formula; case; theory; remark; result
an O vacancy near the interface of amorphous Al2O3 on β-Ga2O3(-201); 6.0 Å into the β-Ga2O3 from interface 1; TASK; "one site in one model; a metastable level in HSE06; the same calculation in HSE06 missed its lab check"; "(+2/+1) defect level above E_V of β-Ga2O3 2.77 eV; (+1/0) defect level above E_V of β-Ga2O3 2.16 eV"
complex of one oxygen vacancy and 2 hydrogen atoms near the interface of amorphous SiO2 with the β-Ga2O3(-201) substrate; interface 1, 1.0 Å deep in β-Ga2O3; HSE06; "one site in one model; a metastable level; the passivant doesn't stay bonded at the defect; includes a wider rearrangement of the stack; this method missed its lab check"; (+4/+3) defect level above E_V of β-Ga2O3 3.42 eV